DFT results

compound & space group & system & functional & result & experiment \\
\hline
Mo2 W1 & Cmcm, no. 63 & (0 0 1) slab, 4.4 Å thick film & DFT-PBEsol & N(E) within ~0.2 eV of EF 0.994 states/eV per atom & - \\
B20 nickel monosilicide & - & (0 0 1) slab, 6.7 Å thick film & DFT-r2SCAN & E_vac − EF 4.65 eV & NiSi (Pnma): work function 4.84 eV (approximate value) \\